PET-OMat-S (machine-learned potential) gives Br(Te) in Sc3As2Te [P6_3/mmc] (1 out of 8) a substitution energy of 0.14 eV.
DFT-r2SCAN predicts that the (001) CoS2Cl2 surface [C2/m] (20.9 Å thick film) (remark: doubtful: a missing or small moment may come from starting with too little spin, or none) has a computed bandgap of 0.00 eV.
HSE06+D3(BJ) predicts that an isolated sheet of MoW2Ta2S10 [Cm] (1 ML) has a computed bandgap of 0.57 eV.
DFT (LDA) gives LaBa3O4 [C2/m] an electronic density of states near the Fermi level (within about 0.2 eV) of 0.230 states/eV per atom.
rev-vdW-DF2 gives ZrTh3N4I4 [I4mm] (remark: doubtful) a reciprocal of the direction-averaged inverse hole effective mass of 0.522 mₑ.
MACE-MPA-0 (machine-learned potential) gives V(Ir)[0] in Cu3Ir2Mo3 [R32] (32-atom supercell, elemental reference states) a defect formation energy of 2.85 eV.
PET-MAD-S 1.6 (machine-learned potential) predicts that Hg4PbSe5 [Imm2] (remark: without LO-TO splitting) has a highest optical phonon frequency at Γ of 166 cm⁻¹.
HISS+SOC predicts that the (11-20) ordered In0.25Ga0.75P0.75Sb0.25 surface [P3m1] (4.0 Å thick film) has an electron affinity of 3.54 eV.
DFT-HSE06 gives VHfO4 [C2/m] a computed occupied-unoccupied gap of 3.075 eV and a maximum site-projected spin moment of 0.793 μB.
RS-DDH gives ordered CuIn0.5Al0.5SSe [C2] a computed largest gap near EF of 1.667 eV and a computed occupied-unoccupied gap of 1.667 eV.
DFT-PBEsol gives the (11-20) InCuO3 surface [R3m] (6.8 Å thick film) an IP of 5.85 eV.
r2SCAN+rVV10+SOC predicts that Zr substituting for Nb in Nb4Mo5 [I4/mmm] (1 in 12) has an electronic density of states near the Fermi level (within about 0.4 eV) of 0.613 states/eV per atom.
DFT-PBEsol gives the (110) Al3CuAg4 surface [P2/m] (7.4 Å thick film) an electronic density of states near the Fermi level (within about 0.2 eV) of 0.305 states/eV per atom.
DFT-PBEsol gives Se(S)[0] (3-fold site) in Pb3Mg3S4Se2 [C2] (36-atom supercell, elemental reference states) a defect formation energy of 0.23 eV.
HSE06+D3(BJ) gives P(S) (site 1 of 3) in SnHfS3Te [P3m1] (1 out of 12) an electronic density of states near the Fermi level (within about 0.4 eV) of 0.194 states/eV per atom.
AM05 gives the (110) surface of ScPdIn2 [C2/m] (11.2 Å film) an electronic density of states near the Fermi level (within about 0.2 eV) of 0.708 states/eV per atom.
DFT (LDA) predicts that Co(Pd) in AlPd [P2_13] (1 out of 16) (remark: doubtful: it includes the strain energy of another functional's geometry) has a substitution energy of 1.18 eV.
DFT-r2SCAN predicts that RuCs2F2I4 [I4/mmm] has an average volume per atom of 40.2 Å^3/atom.
B3LYP gives V(O)[0] (site 2 of 3) in La4Sr3O9 [R3] (32-atom supercell) a computed largest gap near EF of 2.639 eV and a computed occupied-unoccupied gap of 1.336 eV.
DFT-r2SCAN predicts that Pt6CoFeMn8 [Fmmm] (remark: not the ground state) has an electronic density of states near the Fermi level (within about 0.4 eV) of 0.395 states/eV per atom, a near-EF spin polarization of 10.04 % and a maximum site-projected spin moment of 3.963 μB.
DFT (LDA) gives the (010) Ir3ZrMg2 surface [Cmmm] (20.1 Å thick film) (remark: doubtful: it includes the strain energy of another functional's geometry) a specific surface energy of 2.43 J/m^2.
DFT-r2SCAN predicts that InZr4Sc [Cmmm] has an electronic density of states near the Fermi level (within about 0.2 eV) of 1.040 states/eV per atom.
HSE06+D3 gives a sheet of Hf4TiSSe9 [Cm] (1 layer) a computed Eg (direct) of 1.005 eV.
HSEsol predicts that the (100) NbRbFr2Te4 surface [I-42m] (13.8 Å thick film) (remark: doubtful: the cells may differ in a second way, such as a distortion that only some of them made, so their differences needn't come from the stated change) has a computed bandgap of 1.76 eV.